r2SCAN+rVV10 run on a-Si3N4 surface bearing 4.3 NH2 groups and 4.3 NH groups per nm², reaction N-H* + Ta(NtBu)(NMe2)3 → N-Ta(NHtBu)(NMe2)3* (Ta(NtBu)(NMe2)3 = (tert-butylimido)tris(dimethylamido)tantalum), 1.16 nm² cell (remark: one patch of a glass that a learned potential made; the slab has a lower form) finished: H–N separation at the saddle point for the bond that forms = 1.29 Å, Ta–N separation at the saddle point for the bond that forms = 2.48 Å, N–H separation at the saddle point for the bond that breaks = 1.34 Å, lower bound for the imaginary normal-mode frequency of the first-order saddle point = 1360 cm⁻¹
r2SCAN+rVV10 run on alpha-cristobalite SiO2 (101) surface, single silanol coverage 4.9 /nm², reaction O-H* + SiMe3(NC4H8) → O-SiMe3* + pyrrolidine (first ligand exchange), 1.63 nm² cell finished: TS distance between the H and N atoms that become bonded = 1.02 Å, TS distance between the Si and O atoms that become bonded = 2.23 Å, R(O-H) in the transition-state geometry, bond broken = 2.09 Å, R(Si-N) in the transition-state geometry, bond broken = 1.90 Å, lower bound on the size of the imaginary frequency along the reaction coordinate at the TS = 76 cm⁻¹